PBE gives a neutral V_Bi center in tetragonal bismuth oxysulfide (I4/mmm, tetragonal) (25-atom supercell, elemental reference states) (remark: doubtful: it includes the strain energy of another functional's geometry) a defect formation energy of 4.62 eV.
PBEsol+U gives a (11-20)-oriented film of CrNaSe2 (film thickness ~8 Å, plane indexed on the ordered lattice, Ag replacing the outermost Na atoms) a net spin moment of 0.75 Bohr magnetons per atom.
SevenNet-l3i5+D3(BJ) (machine-learned potential) predicts that a neutral O vacancy (site 2 of 3) in beta-Y2Si2O7 (C2/m) (33-atom cell, from the pure elements) has a defect formation energy of 6.02 eV.
r2SCAN+D3(BJ) gives an ultrathin sheet of monoclinic ordered Hf0.8Zr0.2Se2 (C2/m, monoclinic) (N = 2 layers) a cleaving energy of 0.36 J/m^2.
PBEsol predicts that monoclinic GaB5As6 (Cm, monoclinic) has a calculated widest gap in the density of states around E_F of 0.659 eV and a calculated energy of the lowest unoccupied state relative to the highest occupied state of 0.659 eV.
r2SCAN+rVV10 predicts that a neutral Li interstitial in rock-salt PbTe (Fm-3m) (32-atom cell, Pb-rich) (remark: doubtful: it includes the strain energy of another functional's geometry) has a defect formation energy of -0.01 eV.
LDA predicts that a (110) slab of orthorhombic NiFeB (Fmmm, orthorhombic) (5.3 Å thick film) (remark: doubtful: it includes the strain energy of another functional's geometry) has a γ_surf of 3.28 J/m^2.
PBEsol predicts that Au substituting for Tl in Zr3Tl (Pm-3n) (1 in 8) has a lattice constant a of 5.566 angstrom, an average distance from the dopant site to its 12 nearest neighbors of 3.058 angstrom and a volume change per atom of -0.984 %.